1. C2H6* → C2H5* + H* on Ir(111): rev-vdW-DF2 (remark: not checked against measurements) surface reaction energy ΔE, each adsorbate in its own cell -0.17 eV
2. non-polar orthorhombic (Pbcn) Hf0.5Zr0.5O2 with Ga on 6.25% of the cation sites and Ta on 6.25% of the cation sites, stress-free, one quasi-random Hf14Zr14Ga2Ta2O64 cell: r²SCAN+rVV10 (remark: not checked against measurements) smallest pseudocubic lattice constant 4.923 Å, median of the three pseudocubic lattice parameters 5.166 Å, maximum pseudocubic lattice parameter 5.649 Å